{"compound": "an isolated pair of neutral Tc and I atoms", "system": "lowest electronic state found, spin-unrestricted", "method": "scalar-relativistic r2SCAN", "S² expectation value at an internuclear distance of 2.4 Å": 12.01}
{"compound": "a-InGaZnO4 at a low density of 4.75 g/cm³", "system": "O atom (bonded to 2 In and 1 Zn; 3.98 Å from the defect) at an O vacancy (charge +2; the missing O was bonded to 2 In, 1 Ga and 1 Zn; nearest metals Ga at 2.1 Å, In at 2.2 Å, In at 2.7 Å, Zn at 2.9 Å and Ga at 3.1 Å)", "method": "DFT-r2SCAN", "remark": "such values missed their lab check; a learned potential made the glass; includes a lasting rearrangement of the glass", "C_Q (e²qQ/h) of ¹⁷O [MHz]": 5.09, "η (EFG)": 0.33}
{"compound": "S-site Cr in free-standing 2H-WS2 single layer", "method": "dielectric-dependent range-separated hybrid r2SCAN", "equilibrium charge state at midgap [e]": 0.00, "upper limit of the stable charge-state range [e]": 1, "most negative stable charge state [e]": -1}
{"compound": "gas-phase insertion reaction of SiF2 with SiHCl3 giving SiHCl2SiClF2", "method": "ωB97X-D3(BJ)", "activation entropy ΔS‡ at 298 K and 1 bar for the singlet pathway from isolated reactants [J/(mol K)]": -163.1, "ZPE(TS) − ΣZPE(isolated reactants) for the singlet path [kJ mol⁻¹]": 3.8}
{"compound": "Ru", "space_group": "P63/mmc", "system": "one bromine atom captured by a single vacancy, vacancies in equilibrium, under 1 bar of Br2, if no compound forms", "method": "RPBE on rescaled r2SCAN geometries", "remark": "not checked against measurements", "log10 of the equilibrium concentration of dissolved Br in atoms per host atom at 100 °C": -59.8, "log10 of the equilibrium concentration of dissolved Br in atoms per host atom at 400 °C": -34.8, "log10 of the equilibrium concentration of dissolved Br in atoms per host atom at 800 °C": -23.1}
{"compound": "ZrSb2", "space_group": "Pnnm", "system": "r2SCAN structure, axes c < a < b", "method": "r2SCAN + SOC", "areal ballistic conductance for transport normal to the (001) plane [×10¹⁵ S/m²]": 0.0831, "areal ballistic conductance for transport normal to the (100) plane [×10¹⁵ S/m²]": 0.0642, "areal ballistic conductance for transport normal to the (010) plane [×10¹⁵ S/m²]": 0.109, "areal ballistic conductance for transport normal to the (110) plane [×10¹⁵ S/m²]": 0.0796, "areal ballistic conductance for transport normal to the (101) plane [×10¹⁵ S/m²]": 0.0827, "areal ballistic conductance for transport normal to the (011) plane [×10¹⁵ S/m²]": 0.0860}
{"compound": "gas-phase ion-pair formation e⁻ + BCl3(py) → BCl2(py)⁺ + Cl⁻ + e⁻", "system": "py: pyridine", "method": "ωB97M-V//ωB97X-D3(BJ)", "remark": "not checked against measurements", "0 K thermochemical threshold energy [eV]": 6.15}
{"compound": "GaN", "system": "N-site Sb, charge +1, spin 1/2, about C1 symmetry, nucleus: Ga with 3 N at 1.91 to 1.94 Å and 1 Sb at 2.42 Å, 2.42 Å from the atom with the most spin", "method": "DFT-HSE06", "remark": "the isotropic part lacks core polarization", "⁶⁹Ga isotropic hyperfine coupling [MHz]": -34.7, "anisotropic part (A∥ − a_iso)/2 of the ⁶⁹Ga hyperfine interaction [MHz]": 11.7}